First-principles data

r2SCAN meta-GGA run on Sr3GaO [Pm-3m] finished: density = 4.291 g/cm³, mean distance to the nearest neighbour = 2.777 Å, lattice constant a = 5.128 Å, mean distance from the Ga site to its 12 nearest neighbours = 3.626 Å
GFN1-xTB (tight binding) run on Ge5C [Imm2] finished: volume = 20.0 Å³ per atom